LaZnGa2 (space group No. 123)
functional: PBEsol
C13: 43.45 GPa
C33: 122.9 GPa
C44: 46.63 GPa
polarization-averaged intraband plasma energy: 4.592 eV
ab-plane unscreened plasma frequency: 4.681 eV
unscreened plasma frequency along c: 4.409 eV